Computed values

When a freestanding HfO₂ membrane with (001) faces and 4 cation layers, derived from the polar oIII polymorph (Pca2_1) (polar axis [001], (1×2) surface cell of 52 Å², 1 O²⁻ per cell transferred from the P− to the P+ surface, signs refer to the as-cut polarization) is calculated with r2SCAN+rVV10 (remark: not checked against measurements; the film left that phase as it relaxed, and what it became depends on the search), the distance between cation planes 1 and 2, counting from the positively polarised side is 2.548 Å, the distance between cation planes 2 and 3, counting from the positively polarised side is 2.639 Å and the distance between cation planes 3 and 4, counting from the positively polarised side is 2.616 Å.